{"formula": "Cs2GeF6", "sg": "Fm-3m", "xc": "r²SCAN", "shortest Ge–F distance [Å]": 1.81, "shortest Cs–F distance [Å]": 3.20}